First-principles data

compound	system	functional	remark	incorporation energy of P with μ_P = E(PH₃) − 3/2 E(H₂) (gas-phase molecules, negative when exothermic) [eV]	relative energy vs. surface P [eV]
subsurface P interstitial in Si/Ti-terminated C54-TiSi₂(131)	with a < b < c, P at 1.4 atoms/nm², most stable configuration 2.15–4.3 Å beneath the surface	rev-vdW-DF2	this method missed its lab check on pure metals; metastable, as a structure with a displaced host atom lies over 1 eV lower	2.27	4.06